Simulation summary

chalcopyrite CuGaTe2 (I-42d), copper-site manganese, 1/8 substitution / HSE06 (remark: doubtful: the moment doesn't fit the electron count, so bands are partly filled on this k-mesh) / calculated largest eigenvalue gap in the neighborhood of the Fermi level: 1.133 eV / calculated occupied-unoccupied gap: 0.000 eV / M_tot per cell: 4.5 μ_B / max. atomic spin moment m_s: 4.525 μ_B [measured: undoped CuGaTe2 (chalcopyrite, I-42d): band gap = 1.2 eV (300 K)]
Y3RuI3 (P21/m), yttrium-site tantalum (12-fold site), 1/12 substitution / vdW-DF (remark: doubtful: the moment doesn't fit the electron count, so bands are partly filled on this k-mesh) / M_tot per cell: 1.108 μ_B / max. atomic spin moment m_s: 0.753 μ_B
3R delafossite YCuO2, oxygen-site silicon, 1/14 substitution / r2SCAN+rVV10 / calculated largest eigenvalue gap in the neighborhood of the Fermi level: 0.998 eV / calculated occupied-unoccupied gap: 0.998 eV [measured: undoped YCuO2 (phase not stated): optical gap = 3.5 eV]
IrRhNi2(100) (I-4m2), d_slab = 7.2 Å / r2SCAN+rVV10 / near-Fermi-level density of states (DOS, window half-width ≈ 0.2 eV): 1.518 states/eV per atom
Co8PdPtNi4 (Pm) / EAM (force field) / transverse sound velocity v_t of the polycrystalline aggregate: 2.469 km s⁻¹ / θ_D from elastic constants: 363.8 K
Pu(010) (Fddd), d_slab = 4.1 Å / PET-OMat-S (machine-learned potential) / specific surface energy: 1.55 J m-2
β-LaS2(100), d_slab = 4.0 Å / HSE06 (remark: doubtful: the cells may differ in a second way, such as a distortion that only some of them made, so their differences needn't come from the stated change) / calculated E_gap: 3.94 eV
SrWO4 (C2/c), tungsten-site rhenium, 1/4 substitution / PBEsol / M_tot per cell: 1 μ_B / max. atomic spin moment m_s: 0.390 μ_B
Cs2PdI2Br4 (I4/mmm), neutral iodine on the bromine site, pure-element reservoirs, 36-atom supercell / SevenNet-0 (machine-learned potential) / defect formation energy: 0.32 eV
LaYCoIn (Cmc21) / PBEsol / E_f: -0.29 eV per atom
Nb3V3C4 (Amm2) / LAK / E_f: -0.17 eV per atom
IrPd3 (I4/mmm), neutral Ir-on-Pd antisite (site 1 of 2), 32-atom cell, Ir-rich / PBEsol / defect formation energy: 0.23 eV
V4FeGe3 (I4/mcm), (101) surface, 8.5 Å film / r2SCAN+rVV10 (remark: doubtful) / specific surface energy: 1.95 J m-2
InGa3AlP5 (Cm), (010) surface, 5.9 Å film / r2SCAN+D4 / specific surface energy: 1.06 J m-2
Cu3Au5In (Imm2) / r²SCAN / E_f: -0.05 eV per atom
W2TiMoTe8 (P-6m2), neutral molybdenum on the tellurium site (site 2 of 4), pure-element reservoirs, 36-atom supercell / r2SCAN+rVV10 / defect formation energy: 3.83 eV